Within HSE06-D3(BJ)//r2SCAN+rVV10, the reaction SiH3Cl(g) → SiH2Cl* + H* (dissociative adsorption; SiH2Cl goes to the Si rest atom and H to the Si adatom) at an adatom and the nearest rest atom (bare Si and bare Si) on clean Si(111)-2×2 with adatoms (simulation box cross-sectional area: 1.54 nm2) (remark: r2SCAN+rVV10 missed its lab check on barriers) is found to have an activation barrier (from the adsorbed state) of 0.52 eV, a transition-state energy (relative to the separated reactants) of 0.04 eV, a reverse barrier of 2.29 eV and an overall barrier (largest rise from any state to a later one) of 0.52 eV. Within r2SCAN on r2SCAN+rVV10 geometries, an O atom (in Cl4MoO; bonded to Mo, and to Si of the surface) of reacted MoOCl4 (inserted into a surface Si-O bond) on amorphous SiO2 after drying, with 1.4 free OH/nm² and exposed, strained Si centers (0.69 nm⁻² coverage) (remark: one small patch, and a learned potential made the glass; the surface is metastable, as it has a lower form; other products may be lower) is found to have a Bader charge of O (ground state) of -1.21 e, a Bader charge of O (with the core hole, counting its charge) of -0.79 e and an adsorbate's gain of Bader electrons with the core hole (which overstates the charge transfer) of 0.21. wurtzite Al0.75Sc0.25N with zirconium substituted on 6.25% of cation sites and a compensating cation-vacancy concentration of 2.08% of cation sites (film orientation (0001), +2% biaxial strain, Al32Sc12Zr3N48 simulation cell, one quasi-random structure) was studied in r2SCAN+rVV10 (remark: not checked against measurements), where its static permittivity perpendicular to c (at fixed strain) equals 9.96 and its static permittivity along c (at fixed strain) equals 16.71. A chromium interstitial (Cr_i) in tetragonal zirconium(IV) oxide was studied in r2SCAN with HSE06 band edges (remark: a lower state may be missing; less sure for a partly filled d or f shell; a charge may not be stable; the host's gap may be too narrow), where its transition level above valence band (+3/+2) equals 3.73 eV, its transition level below conduction band (+3/+2) equals 1.98 eV, its transition level above valence band (+2/+1) equals 3.96 eV and its transition level below conduction band (+2/+1) equals 1.75 eV. Within ωB97M-V//ωB97X-D3(BJ), gaseous SiH3(Me-amd) (name: (N,N'-dimethylacetamidinato)silane) is found to have a change in the cation's energy on relaxing from the neutral's geometry (the cation is rearranged) of -1.04 eV. Within DD-PBE0 on HSE06 geometries, C on Si's site in beta-Si3N4 [P63/m] (charge -1, spin 1/2, about C1 symmetry, nucleus: Si with 4 N at 1.73 to 1.75 Å, 2.71 Å from the atom with the most spin) (remark: this charge is never the stable one) is found to have a net spin on the atom (in its Voronoi cell) of 0.017 electrons. Within LAK on r2SCAN geometries, an O atom (bonded to 1 In, 1 Ga and 2 Zn; 2.62 Å from the defect) at interstitial H (charge -1; as H on metal; nearest metals Zn at 1.7 Å, Ga at 1.8 Å, In at 2.6 Å, Ga at 3.2 Å and Zn at 3.2 Å) in amorphous mixed oxide of indium, gallium and zinc in the atomic proportions 3:1:2 (remark: such values missed their lab check; a learned potential made the glass; usually not the lowest form at this charge) is found to have a quadrupole coupling C_Q of ¹⁷O of 2.58 MHz. Al(N(CH3)2)2(Cp)* → Al(N(CH3)2)(Cp)* + N(CH3)2* on the Al/Co-terminated CoAl(110) surface was studied in rev-vdW-DF2 (remark: this method missed its lab check; the program warned about an electronic state), where its activation barrier from the adsorbed reactant equals 0.69 eV. N impurity at the (11-23) symmetric tilt boundary with [1-100] tilt axis in hexagonal close-packed Ru (one segregated atom for every 0.83 nm² of boundary) was studied in r²SCAN (remark: only its sign was checked against measurements; the host has moments that may be an artifact), where its Rice-Wang change in the work of separation per solute atom (negative if embrittling) (solute at its most stable site on either fracture surface) equals -1.38 eV and its change in the work of separation per area (solute at its most stable site on either fracture surface) equals -0.27 J/m². polar orthorhombic (Pca21) Hf0.5Zr0.5O2 with La on 6.25% of the cation sites and F on 3.12% of the anion sites (stress-free, one quasi-random Hf15Zr15La2O62F2 cell, uniform polarization reversal with oxygen crossing the cation planes, through Pbcm) was studied in HSE06 on r2SCAN+rVV10 geometries (remark: not checked against measurements), where its switching barrier equals 177.0 meV per formula unit. Ti5Si3 (pentatitanium trisilicide) [P63/mcm] was studied in RPBE + Boltzmann transport (remark: the same calculation in r2SCAN missed its lab check), where its electron mean free path at 295 K, as ρλ over the phonon-limited resistivity (along a) equals 4.14 nm, its electron mean free path at 295 K, as ρλ over the phonon-limited resistivity (along c) equals 5.01 nm, its current-weighted electron mean free path at 295 K (along a) equals 4.38 nm and its current-weighted electron mean free path at 295 K (along c) equals 5.27 nm. The reaction C5H13O2Si* + H* → C3H8 + C2H6O2Si* at a full inhibitor layer of trimethoxy(propyl)silane (bound by Si(nPr)(OMe)3 + H* → SiC5H13O2* + CH4O; 2.0 per nm²) on a-TiO2 with an OH site density of 4.1 sites/nm² (1.46 nm² of surface per supercell) was studied in transition-state theory on rev-vdW-DF2//r2SCAN+rVV10 (remark: r2SCAN+rVV10 missed its lab check on layers' densities and losses; a higher saddle may lie on the way; one patch of a glass that a learned potential made; other bonds change too), where its Arrhenius activation energy of the forward reaction (250 °C) equals 1.76 eV, its log10 of the rate constant of the forward reaction in s⁻¹ (250 °C) equals -3.5 and its log10 of the reverse rate constant in s⁻¹ (250 °C) equals -6.3.